First-principles data

crystal  case  functional  remark  result
clean GaN(10-10) surface  ordered monolayer of the carboxylic acid C19H38O2 (R-COOH → RCOO* + H*, R = octadecyl, H* on a surface anion)  r2SCAN+rVV10 on rev-vdW-DF2 geometries  not checked against measurements; a small difference, which magnifies errors  differential reaction energy per molecule from 2.43 to 3.04 molecules/nm² (negative = favorable) -5.3 eV; differential reaction energy per molecule from 3.04 to 4.06 molecules/nm² (negative = favorable) -3.8 eV
clean rutile SnO2(110) slab  ordered monolayer of the sulfonic acid C10H5F17O3S (R-SO3H → RSO3* + H*, R = 1H,1H,2H,2H-perfluorodecyl, H* on a surface anion)  r2SCAN+rVV10 on rev-vdW-DF2 geometries  not checked against measurements; sensitive to the slab's thickness; a small difference, which magnifies errors  differential reaction energy per molecule from 1.86 to 2.33 molecules/nm² (negative = favorable) -4.3 eV; differential reaction energy per molecule from 2.33 to 3.11 molecules/nm² (negative = favorable) -2.1 eV
(111) face of bare nickel  ordered monolayer of the alkyne C20H38 (R-C≡CH → RCC* + ½ H2, R = octadecyl)  BEEF-vdW on rev-vdW-DF2 geometries  not checked against measurements; a small difference, which magnifies errors  differential reaction energy per molecule from 3.85 to 4.81 molecules/nm² (negative = favorable) -1.2 eV; differential reaction energy per molecule from 4.81 to 5.50 molecules/nm² (negative = favorable) -2.0 eV
(110) face of bare tantalum  ordered monolayer of the phosphonic acid C8H19O3P (R-PO(OH)2 → RPO3H* + ½ H2, R = octyl)  rev-vdW-DF2  not checked against measurements; a small difference, which magnifies errors  differential reaction energy per molecule from 3.72 to 4.35 molecules/nm² (negative = favorable) -3.3 eV; differential reaction energy per molecule from 4.35 to 5.21 molecules/nm² (negative = favorable) -3.1 eV